Simulation summary

## uncharged 180° wall between polar domains in SnS-structured monolayer GeSe, at +4% strain along the armchair axis with the other axis held, started between two rows, two walls per 10 cells
r²SCAN+rVV10 results
remark: not checked against measurements; the wall may be at a saddle, and functionals differ widely
domain wall energy (negative if stripe domains are favored): 160.40 meV/Å
maximum-slope wall width between rows: 4.2 angstrom
maximum polar displacement between domain walls normalized to the single-domain value: 1.03